## cubic Na2S
PBE0 results
unit-cell edge length a: 6.522 Å
measured: a = 6.526 Å (antifluorite)

## cubic Laves phase ScNi2
AM05 results
net magnetic moment μ: 0.0 μB per atom